Simulation summary

cubic Co<sub>2</sub>MgSi in Fm-3m, #225
functional: PET-OMat-S (machine-learned potential)
Voigt–Reuss–Hill shear modulus: 82.37 GPa
VRH-averaged elastic modulus E: 211.5 GPa
C<sub>11</sub>: 247.6 GPa
C<sub>12</sub>: 121.0 GPa
C<sub>44</sub>: 98.23 GPa
Hill-averaged Poisson ratio: 0.284

tetragonal RbKSnCl<sub>6</sub> in I-4, #82
functional: HLE16
calculated lowest direct bandgap: 3.117 eV

trigonal Pt<sub>2</sub>Ni<sub>3</sub>Pb<sub>4</sub> in P3m1, #156
functional: mBEEF
calculated energy gap: 0.00 eV

monoclinic Ba<sub>2</sub>SiSe<sub>2</sub>S<sub>2</sub> in P2<sub>1</sub>/m, #11
functional: HSE
calculated energy gap: 3.50 eV